Simulation summary

Within r²SCAN, trigonal VSi₂C₃ (P3m1, #156) is found to have a density of 3.674 g/cm³, a mean distance to the nearest neighbour of 1.897 Å, a lattice constant a of 3.093 Å, a lattice constant c of 7.808 Å and a mean distance from the V site to its 4 nearest neighbours of 1.965 Å.
Within HSE, Mg3NiO4 (Pm-3m) (+3% uniaxial strain along [110]) is found to have a density of 4.338 g/cm³, a mean distance to the nearest neighbour of 2.078 Å, a shortest distance from Mg to its first shell of neighbours of 2.078 Å, a longest distance from Mg to its first shell of neighbours of 2.123 Å and a mean transverse strain of -0.584 %.
Experimentally, NiIn (P6/mmm) has a = 5.25 Å (CoSn type (B35)). epsilon-NiIn (P6/mmm) was studied in r²SCAN, where its density equals 8.462 g/cm³, its mean distance to the nearest neighbour equals 2.619 Å, its lattice constant a equals 5.219 Å, its lattice constant c equals 4.331 Å and its mean distance from the Ni site to its 10 nearest neighbours equals 2.621 Å.
Within r²SCAN, rhombohedral Ga₃In₂P₂Sb₃ (R3m, #160) is found to have a density of 5.197 g/cm³, a mean distance to the nearest neighbour of 2.549 Å, a lattice constant a of 4.270 Å, a lattice constant c of 52.58 Å and a mean distance from the Sb site to its 4 nearest neighbours of 2.676 Å.
Co2InGe2 (P-3m1) was studied in r²SCAN, where its density equals 8.336 g/cm³, its mean distance to the nearest neighbour equals 2.369 Å, its lattice constant a equals 4.328 Å, its lattice constant c equals 4.641 Å and its mean distance from the In site to its 6 nearest neighbours equals 2.593 Å.
Within r²SCAN, monoclinic Ga₅PSb₄ (Cm, #8) is found to have a density of 5.348 g/cm³, a mean distance to the nearest neighbour of 2.541 Å, a lattice constant a of 14.04 Å, a lattice constant b of 4.243 Å, a lattice constant c of 10.38 Å and a β of the conventional cell of 119.5 °.
monoclinic SnBePbMgTe₄ (P2/m, #10) was studied in r²SCAN, where its density equals 6.436 g/cm³, its mean distance to the nearest neighbour equals 2.929 Å, its lattice constant a equals 7.423 Å, its lattice constant b equals 4.244 Å, its lattice constant c equals 7.524 Å and its β of the conventional cell equals 108.8 °.
Within r²SCAN, trigonal Zn₃Hg₃Se₅Te (P3m1, #156) is found to have a density of 6.756 g/cm³, a mean distance to the nearest neighbour of 2.552 Å, a lattice constant a of 4.225 Å, a lattice constant c of 20.99 Å and a mean distance from the Hg site to its 4 nearest neighbours of 2.652 Å.